First-principles data

α-cristobalite SiO2(101) with 4.9 single silanols per nm², band of the Si-O stretch of OH bonded to Al and Si (one mode per cell) at the reacting site after the step O-SiMe3* + AlMe2(OiPr) → O-AlMe(OiPr)* + SiMe4 (earlier: SiMe3(NMe2) binds at O-H and loses NMe2 as HNMe2), 1.6 nm² cell by DFT (PBEsol) (remark: not checked against measurements; the product may have lower forms; less sure, as it couples to atoms that were held; rough, from few k-points) -> infrared intensity (per cell, summed over both in-plane directions) 220 km/mol